Calculated properties

r2SCAN run on HfTaWMo (Pm, No. 6) finished: electron-phonon coupling constant λ = 0.718, electrons' mean free path at 300 K = 4.376 nm
r2SCAN run on TaIr3Al2 (P4/mmm, No. 123) (remark: doubtful) finished: electron-phonon coupling constant λ = 0.398
r2SCAN run on Ru2Ti2CN (Pm, No. 6) (remark: doubtful) finished: electron-phonon coupling constant λ = 0.761, electrons' mean free path at 300 K = 1.462 nm
r2SCAN run on Y2Sc6C (Fm-3m, No. 225) (remark: doubtful) finished: electron-phonon coupling constant λ = 0.991, electrons' mean free path at 300 K = 1.119 nm
r2SCAN run on PdAu7 (Fm-3m, No. 225) finished: electron-phonon coupling constant λ = 0.150, electrons' mean free path at 300 K = 35.43 nm
r2SCAN run on HfTa3Si2 (Fmm2, No. 42) finished: electron-phonon coupling constant λ = 0.436, electrons' mean free path at 300 K = 4.468 nm
r2SCAN run on MgScIrCu (F-43m, No. 216) finished: electron-phonon coupling constant λ = 0.340, electrons' mean free path at 300 K = 8.451 nm
r2SCAN run on ZrVRu2 (Fm-3m, No. 225) finished: electron-phonon coupling constant λ = 0.768, electrons' mean free path at 300 K = 2.273 nm
PBEsol run on ScRu2Ga (Fm-3m, No. 225) finished: electron-phonon coupling constant λ = 0.829, electrons' mean free path at 300 K = 2.325 nm
r2SCAN run on Zr2MoSi6 (C222, No. 21) finished: electron-phonon coupling constant λ = 0.285, electrons' mean free path at 300 K = 11.99 nm
r2SCAN run on ZrV2C (Cmcm) finished: electron-phonon coupling constant λ = 0.427, electrons' mean free path at 300 K = 3.632 nm
r2SCAN run on MgTaZn2 (Fm-3m, No. 225) finished: electron-phonon coupling constant λ = 0.855, electrons' mean free path at 300 K = 2.181 nm
r2SCAN run on W7Ir (C2/m, No. 12) finished: electron-phonon coupling constant λ = 0.697, electrons' mean free path at 300 K = 3.863 nm
r2SCAN run on W2CoPt (Pmm2, No. 25) finished: electron-phonon coupling constant λ = 0.285, electrons' mean free path at 300 K = 8.552 nm
r2SCAN run on AuLi (P213), on the lattice of AuZn finished: electron-phonon coupling constant λ = 0.460, electrons' mean free path at 300 K = 7.532 nm
r2SCAN run on Sc6Ga2N (Fm-3m, No. 225) finished: electron-phonon coupling constant λ = 0.462, electrons' mean free path at 300 K = 2.793 nm
PBEsol run on CaAg2In (Fm-3m), on the lattice of YAg2In finished: electron-phonon coupling constant λ = 0.624, electrons' mean free path at 300 K = 6.944 nm
PBEsol run on AuSb (Cmcm, No. 63) finished: electron-phonon coupling constant λ = 0.458, electrons' mean free path at 300 K = 10.05 nm
r2SCAN run on TiCuZnGa (Pmmm) finished: electron-phonon coupling constant λ = 0.356, electrons' mean free path at 300 K = 5.800 nm
PBEsol run on ZrSe (Cmcm, No. 63) finished: electron-phonon coupling constant λ = 0.393, electrons' mean free path at 300 K = 10.21 nm
r2SCAN run on Li2AuIn (F-43m, No. 216) finished: electron-phonon coupling constant λ = 0.467, electrons' mean free path at 300 K = 11.11 nm
PBEsol run on 3C-Ag, -0.75% biaxial strain in the (110) plane finished: electron-phonon coupling constant λ = 0.120, electrons' mean free path at 300 K = 54.13 nm; vs measured: unstrained Ag (Fm-3m): electron–phonon coupling constant 0.11 (tunnelling)
PBEsol run on Ti3In (Pmmn) finished: electron-phonon coupling constant λ = 0.404, electrons' mean free path at 300 K = 2.646 nm
r2SCAN run on CaYAgZn (F-43m, No. 216) finished: electron-phonon coupling constant λ = 0.384, electrons' mean free path at 300 K = 6.492 nm
PBEsol run on TiRuRhMg (F-43m, No. 216), on the lattice of TiRuRhIn finished: electron-phonon coupling constant λ = 0.338, electrons' mean free path at 300 K = 7.201 nm
r2SCAN run on VGe (P213) finished: electron-phonon coupling constant λ = 0.339, electrons' mean free path at 300 K = 5.140 nm
r2SCAN run on ZrTiHfN3 (Imm2), on the lattice of ZrTiNbN3 finished: electron-phonon coupling constant λ = 0.905, electrons' mean free path at 300 K = 3.519 nm
PBEsol run on Hf3TaN4 (Pmm2, No. 25), +2.25% uniaxial strain along [100] finished: electron-phonon coupling constant λ = 0.427, electrons' mean free path at 300 K = 6.929 nm
r2SCAN run on IrO2 (P4_2/mnm, No. 136), -1.2% biaxial strain in the (110) plane finished: electron-phonon coupling constant λ = 0.167, electrons' mean free path at 300 K = 15.85 nm
PBEsol run on PdNi3Si4 (Amm2, No. 38), -1% biaxial strain in the (100) plane finished: electron-phonon coupling constant λ = 0.245, electrons' mean free path at 300 K = 13.09 nm
r2SCAN run on TaMoZnPt (Pmmm, No. 47) finished: electron-phonon coupling constant λ = 0.526, electrons' mean free path at 300 K = 4.638 nm
PBEsol run on NbO (Pm-3m, No. 221), at 2.5 GPa finished: electron-phonon coupling constant λ = 0.460, electrons' mean free path at 300 K = 9.372 nm